Formula; Symmetry; Case; Theory; Density of states N(E) averaged over approximately EF ± 0.2 eV [states/eV per atom]
BaPtAl2; Cmcm; (001) facet, t_film = 14.6 Å; PBEsol; 0.680